{"compound": "one molybdenum adatom on a 1×1 commensurate rhodium overlayer two atomic layers thick on Ir(111)", "method": "PBEsol", "remark": "not checked against measurements; the added element's arrangement is assumed", "hopping diffusion barrier in the easiest direction [eV]": 0.520}
{"compound": "cubic Y2O3", "space_group": "Ia-3, no. 206", "system": "Ru-on-Y substitution (Ru_Y), on the 8a site with 6 O neighbours at a mean 2.28 Å", "method": "r²SCAN with HSE06 band edges", "remark": "not converged with the cell's size; less sure for a partly filled d or f shell; a charge may not be stable; the carriers may be the host's own; the host's gap may be too narrow", "transition level above valence band (+3/+2) [eV]": 0.24, "transition level below conduction band (+3/+2) [eV]": 5.41}
{"compound": "Cu-substituted NiSi2(111) (Si-terminated, one Si → Cu, site depth 4.6 Å)", "method": "r²SCAN+rVV10 on rescaled rev-vdW-DF2 geometries", "remark": "the same calculation in rev-vdW-DF2 missed its lab check on pure metals", "substitution energy (Cu taken from solid Cu, Si returned to solid Si) [eV]": -0.27}
{"compound": "gas-phase reaction SiF3(NSi2H6) → SiF3 + NSi2H6", "system": "NSi2H6: disilylamido", "method": "ωB97M(2)//PBE0-D3(BJ)", "remark": "not checked against measurements", "bond dissociation enthalpy at 298 K [kJ/mol]": 523.5}
{"compound": "gas-phase oxidative addition Pt(acac)2 + H2O → PtH(acac)2(OH)", "system": "acac: acetylacetonate", "method": "transition-state theory with Eckart tunneling on ωB97M-V//ωB97X-D3(BJ)", "remark": "this method missed its lab check on rates; may be far slower at low pressure", "log10 of the rate constant in cm³ molecule⁻¹ s⁻¹ (100 °C, high-pressure limit)": -40.9, "log10 of the rate constant in cm³ molecule⁻¹ s⁻¹ (200 °C, high-pressure limit)": -35.0, "log10 of the rate constant in cm³ molecule⁻¹ s⁻¹ (300 °C, high-pressure limit)": -31.1, "log10 of the rate constant in cm³ molecule⁻¹ s⁻¹ (400 °C, high-pressure limit)": -28.4}
{"compound": "gas-phase dissociation Ga(O)Me → GaMe + O", "method": "ωB97M-V//ωB97X-D3(BJ)", "remark": "not checked against measurements", "bond dissociation energy at 0 K [eV]": 4.23}
{"compound": "Zr", "space_group": "P63/mmc, no. 194", "system": "O interstitial defect (O_i), under 1 bar of O2, if no compound forms", "method": "RPBE on rescaled r²SCAN geometries", "remark": "the same calculation in r2SCAN missed its lab check on heats of solution; beyond the dilute limit, so only a formal value", "log10 of the solubility in O atoms per host atom (100 °C)": 63.6, "log10 of the solubility in O atoms per host atom (400 °C)": 33.2, "log10 of the solubility in O atoms per host atom (800 °C)": 19.2}
{"compound": "GaN", "space_group": "P63mc, no. 186", "system": "1/3[1-100](0001) slip, in the glide set, under 2% tensile biaxial strain in the plane", "method": "r²SCAN", "slip vector length [Å]": 1.875}